Simulation summary

Compound; Space group; Case; Method; Remark; Formation energy [eV atom⁻¹]
La2AsSe; I41/amd, #141; -; r²SCAN; -; -2.11
Li2CuAs; Cmcm, #63; -; HSE06; doubtful: it includes the strain energy of another functional's geometry; -0.59
Pb2Sn2MgCdSe6; C2, #5; -; TPSS; doubtful: it includes the strain energy of another functional's geometry; -0.65
YCu2Ga2; P4/nmm, #129; -; r²SCAN; -; -0.50
Hf4Co2SnSb; P-1, #2; -; r2SCAN+rVV10; -; -0.42
Zr2TaSnSe8; Pm; sheet, 1 layer; r2SCAN+D3(BJ); -; -1.01
MoIr3; P63/mmc, #194; -; r2SCAN+SOC; doubtful: it includes the strain energy of another functional's geometry; -0.35
Mg2Cd3S3Te2; R3m, #160; -; SevenNet-l3i5 (machine-learned potential); -; -0.77
SrPb2Sn3Se9; C2, #5; -; PBEsol; -; -0.47
Y3ZnAl2; P-3m1, #164; -; rSCAN; doubtful: it includes the strain energy of another functional's geometry; -0.47
Cd2Zn3SSe4; C2, #5; -; PET-OMAD-S (machine-learned potential); -; -0.65
Ti3Ge2; P4/mbm, #127; -; PBEsol; -; -0.73
MnFe5Al6; Cmmm, #65; -; SevenNet-0 (machine-learned potential); -; -0.35
V11Ru; Immm, #71; -; PBEsol; -; -0.12
Ca2MgPt2; Immm, #71; -; PET-OMat-S (machine-learned potential); -; -0.88
VRuNiGa; I-4m2, #119; -; LDA; doubtful: it includes the strain energy of another functional's geometry; -0.34